First-principles data

According to r2SCAN on r2SCAN+rVV10 geometries, a Zr atom (bonded to 4 N, and to O of the surface) of intact adsorbed Zr(NMe2)4 on amorphous HfO<sub>2</sub> bearing 6.7 OH groups per square nanometer (adsorption density 0.84 nm⁻²) (remark: one small patch, and a learned potential made the glass; at best metastable, as a reacted form is lower; a bond of the surface opens) has a ground-state partial charge on Zr from Bader analysis of 2.42 e, an atoms-in-molecules (AIM) charge on Zr with the core vacancy present and its charge counted of 2.34 e and an adsorbate's uptake of Bader electrons in response to core ionisation (overstates the charge transfer) of 0.19.
At the r²SCAN level, a Zn atom (bonded to 4 O at 1.86 to 2.08 Å) in InGaZnO<sub>4</sub> in a low-density amorphous state at 4.75 g/cm³ (defect-free, melt-quenched sample 6) (remark: such values missed their lab check; a learned potential made the glass) shows a ⁶⁷Zn quadrupolar coupling constant C_Q of -23.8 MHz and an electric field gradient asymmetry parameter of 0.47.
At the PBEsol on r2SCAN+rVV10 geometries level, the 12-cation-layer α-Al<sub>2</sub>O<sub>3</sub>(10-10) slab (corundum, R-3c) in vacuum (indexing cell 4.8 Å × 4.8 Å × 13.0 Å, H<sub>2</sub>O uptake of 9 per 62 Å² per side) (remark: not checked against measurements; some molecules are loosely bound and turn easily; sensitive to the arrangement of H) shows a magnitude of the vacuum-level offset between the two faces of 0.01 eV.
At the r2SCAN+rVV10//rev-vdW-DF2 level, the dissociation step *CCCCC → *CCCC + *C on the Si-terminated (111) facet of NiSi<sub>2</sub> (remark: the same calculation in rev-vdW-DF2 missed its lab check; the surface itself rearranges) shows an activation barrier relative to the adsorbed reactant of 2.06 eV.
According to r²SCAN, silicon at the Σ5 (001) twist grain boundary in face-centered cubic rhodium (replacing the least crowded rhodium atom, one solute atom for every 0.72 nm²) (remark: this method missed its lab check) has a segregation energy relative to a substitutional site in bulk Rh (negative = favorable segregation) of 0.28 eV.
According to HSE06, tetragonal (P42/nmc) Hf<sub>0.5</sub>Zr<sub>0.5</sub>O<sub>2</sub>:Ca with Ca at a cation-site fraction of 9.38% and compensating V_O at an O-site fraction of 4.69% (relaxed lattice parameters and positions (zero stress), one Zr<sub>15</sub>Hf<sub>14</sub>Ca<sub>3</sub>O<sub>61</sub> SQS, no configurational averaging) (remark: not checked against measurements; the tetragonal cell is distorted, and is tetragonal only on average; nearer to cubic than to tetragonal) has a pseudocubic short-axis length of 5.119 Å, an intermediate pseudo-cubic cell parameter of 5.125 Å and a longest edge of the pseudocubic cell of 5.131 Å.
At the transition-state theory on ωB97M-V//r2SCAN+rVV10 level, the reaction RuCpEt(CO)2 → Ru(C5H5)Et(CO)* + CO (RuCpEt(CO)2 = dicarbonyl(cyclopentadienyl)(ethyl)ruthenium) on hydroxylated (-111) surface of monoclinic ZrO<sub>2</sub>, with 4.5 bridging OH groups per nm² (surface cell area 1.33 nm², p = 10 Pa) (remark: r2SCAN+rVV10 missed its lab check on sticking probabilities; with estimated vibrations) shows a log10 of the rate constant from the adsorbed state in s⁻¹ at 250 °C of -3.4.
According to PBEsol on HSE06 geometries, As<sub>Si</sub>-C<sub>Si</sub> in low quartz (SiO<sub>2</sub>) (charge 0, spin 1/2, about C1 symmetry, nucleus: O with 1 Si at 1.62 Å and 1 As at 1.73 Å, 1.73 Å from the atom with the most spin, the lower in isotropic coupling's size of 2 such) (remark: this charge is never the stable one) has an isotropic ¹⁷O HFCC of -22.7 MHz, an axial component of the ¹⁷O hyperfine tensor, (A∥ − A<sub>iso</sub>)/2 of -7.26 MHz, a ¹⁷O nuclear quadrupole coupling e²Qq/h of -7.80 MHz and a Voronoi spin population of the atom of 0.041 electrons.
According to RPBE//rev-vdW-DF2, the reaction MoH2Cp2* → MoH2(cyclo[CCHCHCHCH])(Cp)* + H* on Mo(110) precovered with 4.6 NH per nm² (1.75 nm² cell) (remark: the clean surface's value is doubtful) has a transition-state energy relative to that on the clean surface, both referenced to the gas phase of 1.01 eV.
At the r2SCAN+rVV10//rev-vdW-DF2 level, BN on the (0001) surface of ruthenium (remark: the same calculation in rev-vdW-DF2 missed its lab check) shows a formation energy referenced to gas-phase BH<sub>3</sub>, NH<sub>3</sub> and H<sub>2</sub> of -1.20 eV.
According to DD-PBE0 on HSE06 geometries, interstitial Mn in diamond cubic Si in Fd-3m (charge 0, spin 3/2, about C3v symmetry, nucleus: Si with 4 Si at 2.34 to 2.40 Å and 1 Mn at 2.78 Å, 2.78 Å from the atom with the most spin, mean of 3 alike) (remark: the isotropic part lacks core polarization) has a ²⁹Si a<sub>iso</sub> of -2.91 MHz and a ²⁹Si anisotropic hyperfine parameter b (with A∥ = a + 2b) of 0.50 MHz.
According to rev-vdW-DF2//r2SCAN+rVV10, the reaction HCl(g) → HCl(surface, split or whole) on hydroxylated wurtzite ZnO(0001), with 5.6 bridging OH per nm², after adsorbing 7.4 HCl per nm² (1.08 nm² cell) (remark: not checked against measurements; a rebuilt layer, which a real surface needn't reach; the polar slab has an unscreened field) has a mean energy change of the reaction on going from zero to this coverage of -1.46 eV and a mean energy of reaction for raising the coverage from 5.6 per nm² to this value of -0.29 eV.
At the PBE0-D3(BJ)/SMD//B3LYP-D4 with no outer waters level, the complexation reaction [FeF<sub>2</sub>(H<sub>2</sub>O)<sub>4</sub>] + F⁻ → [FeF<sub>3</sub>(H<sub>2</sub>O)<sub>2</sub>]⁻ + 2 H<sub>2</sub>O in water (remark: the same calculation in ωB97M-V/SMD missed its lab check; the method's mean absolute error on like measurements is 8.8 log units) shows a base-10 logarithm of the binding constant K at 25 °C of 8.2.
According to r2SCAN+rVV10//rev-vdW-DF2, the splitting of surface-bound SiCl<sub>3</sub>N(C(CH<sub>3</sub>)(NCH<sub>3</sub>))(CH<sub>3</sub>) into surface-bound SiCl<sub>2</sub>N(C(CH<sub>3</sub>)(NCH<sub>3</sub>))(CH<sub>3</sub>) and one chlorine adatom on the CsCl-type RuSi(110) face terminated by both ruthenium and silicon (remark: the same calculation in rev-vdW-DF2 missed its lab check; an adsorbed state has a lower form, perhaps behind a barrier; a lower, chelated state may have been missed) has an activation barrier relative to the adsorbed reactant of 0.81 eV.
At the r2SCAN+rVV10 level, the band of the rock of NH2 bonded to Al (mixed with the Al-N stretch of NH2 bonded to Al; motion of the slab's own bonds; 4 modes per cell) at the reacting site before the step N-H* + Hf(NEtMe)4 → N-Hf(NEtMe)3* + HNEtMe on AlN(10-10) with NH<sub>2</sub> and H coadsorbed one per site on all first-layer Al and N atoms respectively (supercell cross-section 0.9 nm²) (remark: less sure, as it couples to atoms that were held) shows a lowest harmonic frequency in the band of 729 cm-1, a maximum harmonic wavenumber among the band's modes of 753 cm-1, an ω<sub>harm</sub> for an E-field along the surface normal of 742 cm-1 and an ω<sub>harm</sub> (E ∥ surface) of 730 cm-1.
According to B2GP-PLYP-D3(BJ)//ωB97X-D3(BJ), Cl⁺ fragment ion production via e⁻ + SiH<sub>2</sub>Cl<sub>2</sub> → SiH<sub>2</sub>Cl + Cl⁺ + 2e⁻ in the gas phase (remark: not checked against measurements) has a thermochemical threshold at 0 K of 17.54 eV.
According to r2SCAN+rVV10, aniline adsorbed on Ge(100)-(2×1), with one Cl on each dimer atom (adsorbed as the whole molecule, 0.78 per square nanometre) has a q<sub>ads</sub> (Bader, net) of 0.22 e and an adsorption-induced vacuum level shift of -0.86 eV.
At the rev-vdW-DF2 level, the reaction MoO2Br2* + Si* → MoO2Br* + SiBr* on Si-terminated tetragonal MoSi2(112) precovered with 12.1 O per nm² (cell cross-section 1.24 nm^2) (remark: this method missed its lab check on clean surfaces' barriers; the surface itself rearranges; the layer has a lower arrangement that the search missed; the barrier may be too high, as the path starts above the reactants' lowest state; the saddle has no imaginary mode on a rigid slab; the layer rearranges into a higher form than its reference, and a lower one may exist; may include a further rebuilding of the surface) shows a reverse activation barrier from the separately adsorbed products of 2.82 eV.
According to r2SCAN ΔSCF on r2SCAN+rVV10 geometries, a surface Ru atom (bonded to 6 Al and 4 Ru, and to 2 C and Co of the adsorbate; 0.2 Å above the adsorbate-free surface's top heavy atom) beside intact adsorbed dicobalt hexacarbonyl tert-butylacetylene on pristine RuAl(110) (adsorption density 1.00 nm⁻²) (remark: its lab check passed, but had no case like this; at best metastable, as a reacted form is lower) has a Ru 3d5/2 relative binding energy (substrate line set to zero) of 0.66 eV, an initial-state term of ΔE<sub>B</sub>(Ru 3d5/2) relative to the substrate line of 0.58 eV and a final-state relaxation term in BE(Ru 3d5/2) − BE(substrate Ru 3d5/2) of 0.08 eV.
According to BEEF-vdW on rescaled rev-vdW-DF2 geometries, the Pt_Al defect 4.2 Å beneath the Al/Ni-terminated (110) surface of NiAl (remark: the same calculation in rev-vdW-DF2 missed its lab check on pure metals) has a Pt_Al defect formation energy with chemical potentials from solid Pt and solid Al of 0.68 eV.
According to r²SCAN, nickel at the Σ5 [001](210) symmetrical tilt grain boundary in fcc copper (replacing Cu, 3.5 solute atoms per nm²) (remark: the solute's site lies off the boundary plane) has a minimum Ni–Cu separation of 2.39 Å, a Bader partial charge on the Ni solute of -0.08 e and an expansion normal to the boundary relative to the clean boundary of -0.06 Å.